DFT results

| Crystal | System | Theory | Remark | Maximum deposition temperature within the ALD window, scanned from 50 to 400 °C [°C] |
|---|---|---|---|---|
| thermal ALD of Ir on Ir(111) using Ir(C2H4)2(acac) and O2 | doses: 10 Pa for 2 s then 100 Pa for 10 s, with 5 s purges, acac: acetylacetonate | a mean-field microkinetic model on rev-vdW-DF2 (worse than guessing on published processes) | this model missed its lab check; the model has no sink for the precursor's carbon, so any that stays limits growth; no sign that the precursor is stable; rests on which adsorbates are assumed to crowd each other; the precursor may go on decomposing, so the real window may end far lower; the film may be impure; near this end, the outcome rests on a by-product's vapour pressure, which is very unsure | 350 |
| thermal ALD of Rh on Rh(211) from Rh(C2H4)2Cp, then H2O | doses: 10 Pa for 2 s then 100 Pa for 10 s, with 5 s purges | a mean-field microkinetic model on RPBE//rev-vdW-DF2 (worse than guessing on published processes) | this model missed its lab check; every site acts as a step edge in the model; the precursor already loosens a ligand as it lands; the model has no sink for the precursor's carbon, so any that stays limits growth; no sign that the precursor is stable | 400 |
| AB-type thermal ALD of Ru on Ru(10-15) (A = Ru(1,3-butadiene)(PhEt), B = O2) | doses: 10 Pa for 2 s then 100 Pa for 10 s, with 5 s purges, PhEt: ethylbenzene | a mean-field microkinetic model on r2SCAN+rVV10//rev-vdW-DF2 (worse than guessing on published processes) | this model missed its lab check; every site acts as a step edge in the model; the precursor already loosens a ligand as it lands; the model has no sink for the precursor's carbon, so any that stays limits growth; no sign that the precursor is stable; saturation is unsure, as dense layers rebuild the surface | 200 |
| thermal ALD of Mo on Mo(110) using CpMo(CO)3H followed by O2 | doses: 10 Pa for 2 s then 100 Pa for 10 s, with 5 s purges | a mean-field microkinetic model on RPBE//rev-vdW-DF2 (worse than guessing on published processes) | this model missed its lab check; the model has no sink for the precursor's carbon, so any that stays limits growth; no sign that the precursor is stable; saturation is unsure, as dense layers rebuild the surface; near this end, growth that counts as self-limited may still rise with the dose | 400 |
| thermal atomic layer deposition of RhSi from Rh(CH2CHCH2)3, SiH4 and H2, in that order, on the silicon-terminated RhSi(011) surface (MnP structure, b < a < c) | doses: 10 Pa for 2 s then 100 Pa for 10 s then 100 Pa for 10 s, with 5 s purges | a mean-field microkinetic model on r2SCAN+rVV10//rev-vdW-DF2 (worse than guessing on published processes) | this model missed its lab check; depends on steps whose barriers are unknown; growth from the precursor alone may be false; the precursor already loosens a ligand as it lands; the model has no sink for the precursor's carbon, so any that stays limits growth; no sign that the precursor is stable | 350 |
| thermal ALD of IrAl on Al/Ir-terminated IrAl(110) from Ir(C2H4)2Cp, then Al(CH3)2Cl, then H2 | doses: 10 Pa for 2 s then 100 Pa for 10 s then 100 Pa for 10 s, with 5 s purges | a mean-field microkinetic model on rev-vdW-DF2 (worse than guessing on published processes) | this model missed its lab check; the model has no sink for the precursor's carbon, so any that stays limits growth; no sign that the precursor is stable; the precursor may go on decomposing, so the real window may end far lower; the film may be impure | 350 |